* silicon (Si) (#227), lattice Si atom given an initial recoil energy, PKA coordinated by 4 Si, 144-atom supercell, 0 K, recoil direction [-0.6 1 -0.49], 18° from the direction to a bonded neighbor, impact parameter 0.7 Å with the Si atom 2.2 Å ahead, single trajectory, PKA energy 14.3 eV: r2SCAN molecular dynamics displacement of the primary knock-on atom from its lattice site at 37.55 fs 1.36 angstrom, displacement of the primary knock-on atom from its lattice site at 55.81 fs 1.37 angstrom
* SiO2, recoiling Si atom, α-quartz structure, bonded to 4 O, 180-atom cell at 0 K, kicked about 3° off the line of one of its bonds, towards that neighbour, 3° from pointing at a bonded neighbour, 109° from the c axis, on a line that passes 0.1 Å from the O atom 1.6 Å ahead, one trajectory after a recoil of 29.7 eV: r2SCAN molecular dynamics displacement of the primary knock-on atom from its lattice site at 3.94 fs 0.52 angstrom, displacement of the primary knock-on atom from its lattice site at 5.61 fs 0.65 angstrom, displacement of the primary knock-on atom from its lattice site at 7.39 fs 0.73 angstrom, displacement of the primary knock-on atom from its lattice site at 11.34 fs 0.78 angstrom, displacement of the primary knock-on atom from its lattice site at 16.8 fs 0.79 angstrom, displacement of the primary knock-on atom from its lattice site at 24.62 fs 0.73 angstrom
* silicon carbide (SiC) (#186), lattice Si atom given an initial recoil energy, 4H stacking, struck atom on one of the non-equivalent sites with 4 C first neighbours, 0 K cell of 192 atoms, knock-on direction [1 -0.01 -0.99 -0.23], tilted 4° from the vector to a bonded neighbour, C atom 1.9 Å ahead along the recoil line and 0.1 Å off it, individual trajectory with 20.6 eV initial kinetic energy: r2SCAN molecular dynamics displacement of the primary knock-on atom from its lattice site at 3.78 fs 0.44 angstrom, displacement of the primary knock-on atom from its lattice site at 5.7 fs 0.62 angstrom, displacement of the primary knock-on atom from its lattice site at 7.75 fs 0.77 angstrom, displacement of the primary knock-on atom from its lattice site at 11.5 fs 0.92 angstrom, displacement of the primary knock-on atom from its lattice site at 16.66 fs 1.01 angstrom, displacement of the primary knock-on atom from its lattice site at 25.39 fs 1.03 angstrom
* silicon nitride (Si$_3$N$_4$), lattice N atom given an initial recoil energy, β-Si$_3$N$_4$ type, primary knock-on atom on a 3-fold axis with 3 bonds to Si, simulation cell of 182 atoms at 0 K, initial velocity along [-0.17 -0.01 0.19 -1], at 70° to the vector to a bonded neighbour, aimed 1.2 Å off the N atom 3.8 Å ahead, one run at a recoil energy of 15.7 eV: r2SCAN molecular dynamics displacement of the primary knock-on atom from its lattice site at 2.29 fs 0.33 angstrom, displacement of the primary knock-on atom from its lattice site at 3.83 fs 0.55 angstrom, displacement of the primary knock-on atom from its lattice site at 5.4 fs 0.75 angstrom, displacement of the primary knock-on atom from its lattice site at 7.89 fs 1.05 angstrom, displacement of the primary knock-on atom from its lattice site at 11.66 fs 1.42 angstrom, displacement of the primary knock-on atom from its lattice site at 18.05 fs 1.80 angstrom
* hafnia (HfO$_2$), lattice O atom given an initial recoil energy, baddeleyite structure, monoclinic angle β = 99°, a < b < c, 0 K, cell size 192 atoms, knock-on atom 4-coordinated by hafnium, initial kinetic energy 24.8 eV, directed about 3° from [010] and 48° from one of its outward bond vectors, recoil axis offset 0.4 Å from the oxygen atom 2.7 Å ahead, single simulation: r2SCAN molecular dynamics (remark: may be off, as a trajectory didn't conserve energy well) displacement of the primary knock-on atom from its lattice site at 27.67 fs 2.67 angstrom, displacement of the primary knock-on atom from its lattice site at 41.95 fs 2.31 angstrom, displacement of the primary knock-on atom from its lattice site at 61.78 fs 1.97 angstrom, displacement of the primary knock-on atom from its lattice site at 95.37 fs 1.12 angstrom, displacement of the primary knock-on atom from its lattice site at 140.69 fs 0.09 angstrom, displacement of the primary knock-on atom from its lattice site at 208.19 fs 0.13 angstrom
* magnesium oxide (MgO) (#225), lattice Mg atom given an initial recoil energy, PKA coordinated by 6 O, 184-atom supercell, 0 K, recoil direction [-0.1 0.11 -1], 8° from the direction to a bonded neighbor, impact parameter 0.3 Å with the O atom 2.1 Å ahead, single trajectory, PKA energy 97.2 eV: r2SCAN molecular dynamics displacement of the primary knock-on atom from its lattice site at 3.25 fs 0.89 angstrom, displacement of the primary knock-on atom from its lattice site at 4.5 fs 1.18 angstrom, displacement of the primary knock-on atom from its lattice site at 6.9 fs 1.55 angstrom, displacement of the primary knock-on atom from its lattice site at 10.3 fs 1.83 angstrom, displacement of the primary knock-on atom from its lattice site at 15.1 fs 2.17 angstrom, displacement of the primary knock-on atom from its lattice site at 22.96 fs 2.64 angstrom
* WS2, recoiling S atom, 2H polytype, bonded to 3 W, 150-atom cell at 0 K, at r2SCAN+rVV10's lattice, kicked about 3° off the line of one of its bonds, away from that neighbour, 98° from pointing at a bonded neighbour, 133° from the c axis, on a line that passes 0.3 Å from the S atom 4.8 Å ahead, one trajectory after a recoil of 9.95 eV: r2SCAN molecular dynamics displacement of the primary knock-on atom from its lattice site at 442.77 fs 4.25 angstrom, displacement of the primary knock-on atom from its lattice site at 665.71 fs 4.25 angstrom
* aluminum nitride (AlN) (#186), lattice Al atom given an initial recoil energy, wurtzite-type, 192-atom supercell at 0 K, one trajectory, recoil atom 4-fold coordinated by N, launched with 42.8 eV along [0.91 -0.22 -0.69 -1], 48° from head-on with a bonding partner, N atom 4.3 Å along the launch line and 0.9 Å off it: r2SCAN molecular dynamics displacement of the primary knock-on atom from its lattice site at 35.96 fs 3.70 angstrom, displacement of the primary knock-on atom from its lattice site at 55.82 fs 3.97 angstrom, displacement of the primary knock-on atom from its lattice site at 81.74 fs 4.27 angstrom, displacement of the primary knock-on atom from its lattice site at 121.57 fs 4.60 angstrom, displacement of the primary knock-on atom from its lattice site at 182.83 fs 4.22 angstrom, displacement of the primary knock-on atom from its lattice site at 270.62 fs 4.41 angstrom
* germanium (Ge) (#227), lattice Ge atom given an initial recoil energy, E$_{PKA}$ = 9.95 eV, single run, coordination 4 Ge, 144-atom box, 0 K, recoil angle ≈3° to [$\bar{1}$$\bar{1}$$\bar{1}$] and 69° to a PKA-to-neighbor bond vector, impact parameter b = 2.1 Å for Ge 4.2 Å ahead: r2SCAN molecular dynamics displacement of the primary knock-on atom from its lattice site at 59.17 fs 2.49 angstrom, displacement of the primary knock-on atom from its lattice site at 91.11 fs 3.24 angstrom, displacement of the primary knock-on atom from its lattice site at 134.47 fs 3.77 angstrom, displacement of the primary knock-on atom from its lattice site at 201.97 fs 4.38 angstrom, displacement of the primary knock-on atom from its lattice site at 299.47 fs 5.30 angstrom, displacement of the primary knock-on atom from its lattice site at 449.47 fs 4.99 angstrom
* ordered Si$_{0.5}$Ge$_{0.5}$ (#216), lattice Si atom given an initial recoil energy, struck atom bonded to 4 Ge, 20.6 eV transferred, single event, 144 atoms per cell, 0 K, initial momentum ~3° off [110] and 38° off the direction to a bonded atom, Si lying 3.9 Å downrange at a lateral offset of 0.2 Å: r2SCAN molecular dynamics displacement of the primary knock-on atom from its lattice site at 36.79 fs 3.24 angstrom, displacement of the primary knock-on atom from its lattice site at 55.46 fs 4.50 angstrom, displacement of the primary knock-on atom from its lattice site at 82.93 fs 5.54 angstrom, displacement of the primary knock-on atom from its lattice site at 124.53 fs 4.53 angstrom, displacement of the primary knock-on atom from its lattice site at 187.96 fs 4.90 angstrom, displacement of the primary knock-on atom from its lattice site at 275.71 fs 6.44 angstrom